Calculated properties

Task: estimate the DFT-r2SCAN result for Pb4C3Ge (Amm2) (-3% biaxial strain in the (010) plane) (remark: doubtful).
Answer: ΔE vs. the undeformed cell 17.06 meV/atom

Task: estimate the PET-OMat-S (machine-learned potential) result for CuPt-ordered InGaAs2 (R3m) (+2.4% biaxial strain in the (0001) plane, other dimensions held).
Answer: ΔE vs. the undeformed cell 11.66 meV/atom and mean in-plane stress (negative in compression) 2.767 GPa